Calculated properties

- CHfN2Zr2 [I4/mmm]: DFT-PBE formation energy -1.54 eV/atom
- GeNi2Pt2Si3 [Pm], 1 + 1 superlattice: DFT-r2SCAN (remark: doubtful: it includes the strain energy of another functional's geometry) formation energy -0.53 eV/atom
- Al2BaLaSi2 [P6mm], 1 + 1 superlattice: DFT-r2SCAN (remark: doubtful: it includes the strain energy of another functional's geometry) formation energy -0.43 eV/atom
- HfSi2Ti [P21/m]: PET-OMat-S (machine-learned potential) formation energy -0.78 eV/atom
- MoS4W [P-6m2]: PET-OMat-S+D3(BJ) (machine-learned potential) formation energy -0.98 eV/atom
- ZnHg2STe2 [P3m1]: PET-MAD-S 1.6 (machine-learned potential) formation energy -0.30 eV/atom
- S3TeW2 [P3m1]: DFT-r2SCAN (remark: doubtful: it includes the strain energy of another functional's geometry) formation energy -0.64 eV/atom
- Sc2TaNbO8 [P2], 1 + 1 superlattice: DFT-PBE (remark: doubtful: it includes the strain energy of another functional's geometry) formation energy -3.10 eV/atom